Simulation summary

| formula | case | method | remark | mean Bader charge (added H bonded to 1 O) [e] | mean H-O bond length (added H bonded to 1 O) [Å] |
|---|---|---|---|---|---|
| initially bare hexagonal La2O3(0001), after adsorbing 0.8 HF per nm² | 1.20 nm² cell | r²SCAN+rVV10 | a rebuilt layer, which a real surface needn't reach | 0.54 | 0.961 |